First-principles data

Crystal & Space group & System & Functional & Result \\
\hline
ordered Ga$_{0.6}$Al$_{0.4}$N & I$\bar{4}$m2 & - & DFT-r2SCAN & lattice parameter a 3.150 angstrom; cell parameter along the c axis 22.20 angstrom; ρ 5.023 g/cm3; mean distance to the closest neighbouring atom 1.915 angstrom \\
Pb$_{2}$Sn$_{4}$SSe$_{5}$ & Cm & - & DFT-r2SCAN & lattice parameter a 22.11 angstrom; b lattice parameter 4.265 angstrom; cell parameter along the c axis 7.560 angstrom; ρ 6.492 g/cm3; mean distance to the closest neighbouring atom 2.861 angstrom; β angle of the conventional unit cell 109.2 deg \\
MnCoNi$_{2}$ intermetallic & Pmmm & -3.6% strain applied along the [100] axis & DFT-PBEsol & lattice parameter a 2.373 angstrom; b lattice parameter 3.574 angstrom; cell parameter along the c axis 4.925 angstrom; ρ 9.194 g/cm3; mean distance to the closest neighbouring atom 2.373 angstrom; shortest Co–X distance (X in the first shell) 2.373 angstrom \\
KLiTaNbO$_{6}$ & R3 & - & DFT-PBEsol & lattice parameter a 5.559 angstrom; cell parameter along the c axis 13.94 angstrom; ρ 5.554 g/cm3; mean distance to the closest neighbouring atom 1.997 angstrom \\